{"formula": "4H-SiC", "case": "S substitutional on C adjacent to a S substitutional on C, 4H polytype, charge +1, spin 1/2, on the hexagonal site of C and the quasi-cubic site of C, about Cs symmetry, nucleus: Si with 4 C at 1.88 to 1.89 Å, 2.71 Å from the atom with the most spin", "xc": "PBEsol on HSE06 geometries", "remark": "the isotropic part lacks core polarization", "²⁹Si isotropic hyperfine coupling constant [MHz]": 2.50, "²⁹Si anisotropic hyperfine parameter b (with A∥ = a + 2b) [MHz]": -1.56}